Simulation summary

[the relaxation of a second structure type (r²SCAN)] delta-YH2 (Fm-3m): change in DFT band gap on going to the rutile structure = 0.00 eV, (V_rutile − V_initial)/V_initial = 14.2 %